one-shot HSE06 on r2SCAN+rVV10 orbitals and geometries gives a free-standing (011) film of 8 cation layers cut from polar orthorhombic (Pca21) HfO2 (polar axis c, with 2 × (OH⁻ added on the positive face and H⁺ added on the negative face) per 37 Å² cell) (remark: not checked against measurements; the bare film is only metastable; it may have no barrier to the lower form; sensitive to the arrangement of H; only metastable) a change in ionisation energy from the bare film (from the bulk band edge, mean of both faces) of -0.57 eV.

HSE06 on r2SCAN+rVV10 geometries gives a free-standing Hf0.5Zr0.5O2 slab (parent phase: antipolar orthorhombic Pbca, orientation: (100), cation layers: 6) (indexed on a 10.0 × 5.2 × 5.1 Å cell, Hf and Zr in alternate planes, with 2 × (O replaced by NH) on each face per 27 Å² cell) (remark: not checked against measurements; the bare film is only metastable; sensitive to the arrangement of H) a change in ionisation energy from the bare film (from the bulk band edge, mean of both faces) of -1.61 eV.